Relaxed structures from a DFT study of an N vacancy near the interface of Al2SiO5 on GaN(0001)

They can include metastable forms and reference structures, such as a clean host or a free molecule. Learned potentials proposed many of the starting structures, and made any amorphous part.

A periodic cell (Al60Ga150H8N149O152Si30, charge -1), relaxed in HSE06:
549
Lattice="11.037 11.47 0 -11.92 11.47 0 0.5053 -0.5656 23.5528" pbc="T T T"
N -10.484 10.138 0.047
N -8.334 12.397 0.031
N 3.14 12.399 0.04
N 0.464 1.664 0.056
N 2.693 3.97 0.089
N -3.41 5.554 0.08
N -1.199 7.85 0.072
N -4.246 8.604 0.059
N 7.234 8.605 0.058
N 0.991 10.142 0.051
N -2.102 10.875 0.088
N 9.376 10.871 0.078
N 0.022 13.137 0.071
N 2.251 15.436 0.101
N -3.847 17.025 0.088
N -1.638 19.319 0.08
Ga 3.634 7.54 0.54
Ga -3.464 12.201 0.508
Ga 8.015 12.197 0.495
Ga -6.538 12.969 0.499
Ga 4.939 12.966 0.5
Ga 7.127 15.203 0.544
Ga -0.799 3.007 0.635
Ga 1.414 5.305 0.624
Ga -1.611 6.009 0.615
Ga -4.79 6.825 0.636
Ga -5.634 9.835 0.576
Ga 5.846 9.835 0.569
Ga -8.662 10.559 0.599
Ga 2.814 10.561 0.602
Ga -4.351 15.205 0.554
Ga -7.412 15.991 0.581
Ga 4.064 15.987 0.59
Ga 0.976 16.772 0.646
Ga -2.05 17.48 0.632
Ga -5.229 18.296 0.636
Ga 3.194 19.008 0.551
Ga 0.583 8.337 0.661
Ga -2.547 9.085 0.732
Ga -11.815 11.379 0.715
Ga -0.337 11.384 0.727
Ga -9.68 13.666 0.685
Ga 1.797 13.666 0.702
Ga -1.24 14.476 0.658
Ga 0.144 19.806 0.671
Ga -2.987 20.553 0.734
N -3.888 3.743 2.51
N -7.866 7.569 2.545
N 3.615 7.566 2.533
N -5.638 9.886 2.538
N 5.845 9.882 2.532
N -3.456 12.164 2.488
N 8.025 12.159 2.475
N -6.527 12.92 2.474
N 4.952 12.918 2.48
N -4.326 15.213 2.52
N -7.407 15.974 2.544
N -0.801 2.987 2.575
N 1.419 5.308 2.568
N -1.66 6.046 2.567
N -4.763 6.814 2.589
N 0.557 8.341 2.59
N -2.537 9.105 2.644
N -8.724 10.622 2.554
N 2.755 10.621 2.561
N -11.828 11.374 2.627
N -0.351 11.384 2.642
N -9.635 13.669 2.605
N 1.846 13.666 2.624
N -1.236 14.454 2.602
N 4.064 15.973 2.559
N 0.983 16.771 2.594
N -2.098 17.514 2.585
N -5.199 18.281 2.589
N 0.119 19.808 2.601
N -2.976 20.57 2.647
Ga 0.513 1.702 3.226
Ga -2.576 2.47 3.167
Ga 2.748 4.012 3.171
Ga -0.341 4.772 3.203
Ga -3.439 5.528 3.182
Ga -6.539 6.294 3.182
Ga 4.943 6.291 3.176
Ga 1.881 7.07 3.229
Ga -1.209 7.821 3.232
Ga -4.329 8.598 3.213
Ga 7.154 8.594 3.214
Ga -7.406 9.35 3.195
Ga 4.078 9.342 3.182
Ga -10.472 10.122 3.249
Ga 1 10.121 3.242
Ga -2.135 10.904 3.232
Ga 9.348 10.899 3.228
Ga -5.214 11.664 3.181
Ga 6.272 11.659 3.171
Ga -8.28 12.399 3.191
Ga 3.2 12.398 3.203
Ga -3.016 13.943 3.186
Ga -6.092 14.7 3.168
Ga 5.387 14.702 3.165
Ga 2.305 15.472 3.205
Ga -0.781 16.241 3.228
Ga -3.878 16.996 3.196
Ga 1.441 18.539 3.249
Ga -1.645 19.291 3.247
Ga 0.081 13.176 3.259
N -2.568 2.465 5.119
N 2.743 4.021 5.112
N -0.341 4.766 5.142
N -3.437 5.527 5.136
N -6.539 6.299 5.139
N 4.947 6.293 5.131
N 4.072 9.354 5.143
N -5.214 11.661 5.14
N 6.277 11.653 5.131
N -8.303 12.415 5.135
N -3.004 13.939 5.139
N -6.093 14.697 5.122
N 5.385 14.703 5.122
N 0.507 1.694 5.154
N 1.868 7.077 5.169
N -1.213 7.835 5.175
N -4.326 8.599 5.161
N 7.158 8.593 5.163
N -7.417 9.368 5.157
N -10.48 10.131 5.193
N 0.986 10.13 5.186
N -2.12 10.898 5.173
N 9.363 10.89 5.17
N 3.188 12.404 5.159
N 0.092 13.172 5.201
N 2.297 15.464 5.16
N -0.779 16.234 5.171
N -3.874 16.992 5.152
N 1.426 18.541 5.192
N -1.646 19.303 5.191
Ga 2.282 2.238 5.736
Ga 0.098 -0.088 5.829
Ga -0.803 2.983 5.767
Ga -3.887 3.738 5.762
Ga 4.508 4.508 5.77
Ga 1.427 5.283 5.775
Ga -1.665 6.041 5.769
Ga -4.774 6.804 5.769
Ga 6.706 6.799 5.775
Ga -7.838 7.584 5.812
Ga 3.643 7.568 5.796
Ga 0.554 8.348 5.824
Ga -2.557 9.105 5.795
Ga 8.927 9.101 5.803
Ga -5.656 9.873 5.801
Ga 5.83 9.867 5.792
Ga 2.755 10.621 5.822
Ga -0.352 11.386 5.833
Ga -3.451 12.165 5.801
Ga 8.042 12.161 5.792
Ga -6.557 12.929 5.8
Ga 4.951 12.926 5.781
Ga 1.867 13.683 5.816
Ga -1.24 14.452 5.796
Ga -4.339 15.204 5.786
Ga 4.065 15.986 5.775
Ga 0.988 16.75 5.805
Ga -2.105 17.512 5.792
Ga -8.721 10.654 5.861
Ga 0.121 19.828 5.85
N 2.214 2.292 7.639
N -0.816 2.994 7.709
N -3.889 3.732 7.712
N 4.503 4.503 7.718
N 1.417 5.309 7.713
N -1.656 6.046 7.707
N -4.774 6.797 7.716
N 6.703 6.793 7.722
N 3.648 7.561 7.739
N -2.546 9.099 7.744
N -5.651 9.865 7.748
N 5.829 9.866 7.743
N -3.44 12.16 7.743
N 8.057 12.154 7.739
N -6.594 12.922 7.742
N 4.943 12.929 7.727
N -1.232 14.45 7.743
N -4.345 15.192 7.738
N 4.057 15.984 7.725
N -2.093 17.513 7.734
N 0.096 -0.1 7.788
N -7.833 7.584 7.754
N 0.565 8.369 7.774
N 8.934 9.091 7.753
N 2.75 10.614 7.785
N -8.714 10.682 7.83
N -0.358 11.381 7.794
N 1.862 13.675 7.783
N 0.992 16.752 7.75
N 0.14 19.851 7.801
Ga 0.499 1.715 8.343
Ga 2.728 4.027 8.348
Ga -0.331 4.765 8.335
Ga -3.428 5.529 8.299
Ga -5.237 11.675 8.349
Ga 6.28 11.661 8.347
Ga -3.877 16.991 8.319
Ga -2.552 2.475 8.367
Ga -6.537 6.289 8.398
Ga 4.942 6.265 8.4
Ga 1.887 7.067 8.383
Ga -1.205 7.826 8.355
Ga -4.32 8.58 8.356
Ga 7.159 8.573 8.362
Ga 4.074 9.322 8.426
Ga -2.14 10.875 8.423
Ga 9.362 10.867 8.422
Ga 3.201 12.392 8.409
Ga 0.077 13.171 8.395
Ga -2.998 13.943 8.38
Ga -6.133 14.676 8.409
Ga 5.376 14.718 8.362
Ga 2.308 15.479 8.395
Ga -0.771 16.232 8.363
Ga 1.452 18.539 8.402
Ga -1.63 19.303 8.378
Ga -7.412 9.36 8.46
Ga 0.988 10.143 8.468
Ga -10.447 10.171 8.527
Ga -8.409 12.541 8.5
N -3.39 5.522 10.223
N -3.855 16.98 10.243
N 0.49 1.687 10.3
N -2.521 2.482 10.326
N 2.723 4.016 10.309
N -0.307 4.752 10.283
N 1.901 7.052 10.314
N -1.155 7.798 10.29
N -4.282 8.527 10.297
N 7.152 8.548 10.299
N -5.172 11.647 10.256
N 6.286 11.683 10.271
N -2.975 13.953 10.336
N 5.379 14.719 10.308
N -0.752 16.22 10.311
N 4.518 17.699 10.35
N 1.469 18.518 10.332
N -1.579 19.284 10.315
N 4.942 6.217 10.358
N -7.334 9.236 10.403
N 4.082 9.283 10.379
N 9.334 10.845 10.399
N -2.154 10.854 10.399
N 3.206 12.379 10.378
N 0.064 13.163 10.358
N -6.162 14.592 10.354
N 2.299 15.47 10.361
N -10.39 10.211 10.536
N 0.987 10.169 10.479
Ga 2.391 2.095 10.61
Ga -3.87 3.774 10.848
Ga -1.637 6.024 10.838
Ga -0.749 2.996 10.944
Ga 1.439 5.284 10.937
Ga -4.742 6.747 10.872
Ga 6.716 6.752 10.883
Ga 0.592 8.317 10.934
Ga -5.561 9.837 10.886
Ga 5.859 9.867 10.895
Ga 4.975 12.922 10.936
Ga 1.85 13.669 10.883
Ga -4.378 15.211 10.856
Ga -2.089 17.505 10.851
Ga 0.06 -0.07 11.014
Ga 4.481 4.434 11.013
Ga -2.532 9.009 10.993
Ga 8.926 9.009 10.996
Ga -0.425 11.405 11.041
Ga -3.477 12.18 10.958
Ga 8.025 12.174 10.953
Ga -1.228 14.474 10.976
Ga 4.061 15.961 11.04
Ga 0.989 16.77 10.964
Ga 0.199 19.833 10.958
Ga -7.816 7.489 11.118
Ga 3.647 7.493 11.101
Ga 2.825 10.581 11.104
Ga -6.631 12.633 11.098
Ga -8.336 10.634 11.364
O 2.311 1.986 12.548
H -2.402 8.682 12.486
H -2.915 20.111 12.484
O 6.019 10.318 12.611
O -5.444 10.383 12.593
O -3.892 3.809 12.698
O -1.67 5.642 12.685
O -4.611 6.38 12.659
O 0.942 8.192 12.746
O 1.8 13.547 12.745
O -4.324 15.301 12.705
O -2.12 17.147 12.697
O -5.073 17.871 12.673
O -0.312 3.146 12.846
O 1.194 5.459 12.843
O 7.929 12.544 12.828
O -3.54 12.559 12.833
O 5.032 13.27 12.799
O 0.534 19.606 12.779
O -0.363 0.366 12.87
O 4.124 4.133 12.893
O 3.566 7.089 12.889
O 3.297 10.458 12.877
O -0.815 11.833 12.901
O -6.397 13.311 12.873
O -0.82 14.616 12.884
O 3.727 15.591 12.91
O 0.731 16.896 12.864
O 3.138 18.404 12.867
O -8.117 9.938 13.084
Al 0.709 1.751 13.404
Al -4.759 13.743 13.437
Al 6.688 13.713 13.409
Al -0.315 4.811 13.467
Al -3.267 5.41 13.491
Al 0.182 13.243 13.509
Al -8.049 13.633 13.54
Al -0.793 16.29 13.492
Al -3.719 16.898 13.492
Al 3.437 13.707 13.594
Al 2.164 6.641 13.781
Al 1.698 18.11 13.769
Al -2.399 11.645 13.879
Al 9.107 11.653 13.865
O -3.333 10.09 14.007
O 8.164 10.094 14.009
Si -5.024 10.075 14.083
Si 6.478 10.062 14.092
Si 0.557 8.813 14.181
Si 0.11 20.253 14.199
Al -5.11 7.022 14.252
Al 6.34 7.01 14.274
Si 4.258 4.707 14.42
Si -8.588 10.639 14.427
Si 2.874 10.8 14.374
Si 3.831 16.235 14.428
O -0.974 8.872 14.508
O -10.177 10.175 14.504
O 1.347 10.19 14.452
O -8.422 12.215 14.481
O -1.43 20.285 14.474
O -3.338 7.024 14.597
O -5.519 8.63 14.568
O 5.978 8.63 14.623
O 3.025 12.367 14.649
O -3.804 18.478 14.622
O 5.539 5.553 14.813
Al -2.645 8.626 14.839
Al 8.825 8.609 14.836
O 5.118 17.063 14.822
O -2.713 4.475 14.877
O -3.133 15.947 14.859
O 0.893 1.718 15.087
O 2.95 5.48 15.091
O 1.171 7.529 15.066
O -4.719 13.841 15.117
O 6.707 13.849 15.085
O -7.873 14.653 15.097
O 3.663 14.718 15.129
O 2.506 16.962 15.101
O 0.728 18.981 15.091
O -0.275 5.248 15.246
O -5.448 11.146 15.182
O 6.057 11.165 15.161
O 0.35 13.19 15.182
O -0.717 16.71 15.274
O -2.174 12.196 15.467
O 9.358 12.212 15.452
O 3.567 10.283 15.832
O -7.925 10.247 15.925
Si -1.694 4.759 16.016
Si -2.147 16.223 16.028
Al 0.107 6.763 16.417
O -2.892 9.209 16.413
O 8.619 9.218 16.407
Al -0.329 18.219 16.436
Al 1.085 0.834 16.499
Al 5.183 11.085 16.638
Al 0.646 12.318 16.576
Si -5.218 13.892 16.589
Si 6.257 13.9 16.574
Al -6.315 11.086 16.666
Al -8.271 13.892 16.746
Al 3.225 13.86 16.726
O -1.353 3.376 16.845
O -6.598 12.99 16.828
O 4.894 12.979 16.832
Al 2.78 5.051 16.95
O -1.764 6.115 16.946
O -10.697 10.608 16.928
O 0.788 10.601 16.885
O -1.82 14.834 16.855
O 1.777 3.517 16.977
Al -2.424 12.813 17.003
Al 9.069 12.809 16.993
O 1.315 14.979 16.972
Al 2.33 16.499 16.955
O -2.219 17.575 16.961
O -9.209 12.468 17.244
O -5.3 15.345 17.228
O 6.166 15.346 17.225
O 2.274 12.46 17.298
O 1.47 6.19 17.409
O -0.298 8.165 17.383
Al 2.671 10.645 17.379
Al -8.822 10.659 17.438
O 1.03 17.647 17.43
O -0.739 19.626 17.392
O 7.363 13.081 17.53
O -4.129 13.067 17.559
Al 0.241 3.241 17.699
O 4.026 3.903 17.723
O 3.895 6.616 17.694
O 6.713 6.766 17.748
Al -0.218 14.714 17.699
O 3.566 15.346 17.735
O 3.455 18.082 17.704
O -0.155 1.391 17.846
O -4.764 6.771 17.754
Si -3.335 9.69 17.831
Si 8.158 9.691 17.82
O -4.946 10.13 17.785
O 6.549 10.13 17.765
O -0.611 12.859 17.881
Si 0.411 9.435 17.963
Si -0.039 20.895 17.985
Al -3.037 6.732 18.218
O -9.449 9.058 18.22
O 2.039 9.06 18.183
O 4.227 10.8 18.201
O -2.54 11.171 18.225
O 8.946 11.182 18.209
Al -3.483 18.197 18.226
O -7.263 10.838 18.257
Al 2.415 7.328 18.444
Si -6.158 6.894 18.535
Si 5.32 6.895 18.528
Al 1.976 18.79 18.457
Al 5.113 15.547 18.591
Al -6.348 15.555 18.593
O -3.021 8.437 18.817
O 8.456 8.437 18.81
O -0.154 4.092 19.16
Al -6.035 10.059 19.234
Al 5.452 10.056 19.211
O -0.217 10.2 19.203
Al -1.163 11.616 19.248
Al 10.325 11.622 19.233
O -0.608 15.573 19.154
O -0.684 21.653 19.221
O -2.631 5.311 19.262
O -6.506 8.302 19.284
O 4.976 8.303 19.273
O -3.084 16.782 19.281
Al -4.379 13.2 19.41
Al 7.1 13.201 19.392
O -2.313 2.546 19.463
O -2.755 14.018 19.477
O 5.372 5.582 19.554
O -5.724 14.289 19.646
O 5.753 14.284 19.642
O 4.931 17.046 19.556
Si -1.706 4.089 19.658
Si -2.151 15.562 19.669
O 2.069 6.965 20.048
O 6.663 11.549 19.973
O -4.813 11.55 19.995
O 1.627 18.427 20.062
O -0.785 0.908 20.884
O -1.233 12.371 20.901
O -6.124 10.016 21.091
O 5.348 10.022 21.073
O 1.423 2.57 21.315
O -1.348 3.82 21.286
O 2.321 4.732 21.315
O -2.089 7.299 21.317
O -10.175 11.094 21.308
O 1.3 11.101 21.318
O 7.219 13.452 21.344
O 0.974 14.042 21.329
O -1.783 15.29 21.297
O 1.879 16.197 21.332
O -2.528 18.775 21.322
O -5.129 7.487 21.362
O 6.348 7.496 21.359
O -8.551 9.041 21.377
O 2.921 9.043 21.376
O -3.441 9.837 21.36
O 8.031 9.842 21.352
O -4.258 13.461 21.354
O -7.312 14.097 21.419
O 4.163 14.095 21.42
Al -2.041 2.147 21.522
Al -5.82 5.87 21.519
Al 5.658 5.878 21.518
O 0.298 6.038 21.481
Si 2.406 6.363 21.497
O 4.043 6.684 21.507
Al -6.872 8.432 21.546
Al 4.603 8.44 21.541
O 0.229 8.653 21.467
Si -4.72 10.789 21.494
Si 6.752 10.794 21.48
Al -2.482 13.619 21.534
Si -5.682 14.413 21.522
Si 5.795 14.406 21.516
O 6.247 15.948 21.506
O -5.233 15.955 21.506
O -0.147 17.502 21.494
Si 1.967 17.827 21.51
O 3.603 18.147 21.516
O -0.207 20.116 21.47
Al 0.464 4.238 21.581
Al 0.023 15.706 21.606
Al -3.553 8.125 21.715
Al 7.926 8.13 21.715
Al 0.833 0.992 21.755
Al 3.049 3.215 21.8
Si -9.958 9.59 21.829
Si 1.516 9.596 21.831
Al 0.386 12.464 21.768
Al 2.606 14.679 21.811
Si -0.604 7.321 21.872
Si -1.044 18.788 21.88
H -2.947 5.004 22.615
H -1.595 10.232 22.625
H 9.882 10.221 22.615
H -7.879 11.83 22.566
H 3.59 11.836 22.575
H -3.379 16.474 22.623
N -4.741 11.128 23.261
N 6.732 11.128 23.252
N -2.016 1.933 23.42
N 2.311 6.531 23.371
N -2.455 13.405 23.433
N -5.607 14.165 23.42
N 5.869 14.161 23.42
N 1.871 17.997 23.384
N 0.208 4.176 23.514
N -6.01 5.716 23.541
N 5.471 5.722 23.535
N -6.85 8.74 23.506
N 4.626 8.745 23.501
N -0.231 15.645 23.537
